Simulation summary

At the rev-vdW-DF2 level, monoclinic Hf4SeS3Te4 (space group No. 8) shows a mixing energy relative to HfSTe and HfSeTe in the P2/m structure of 1.259 meV per atom.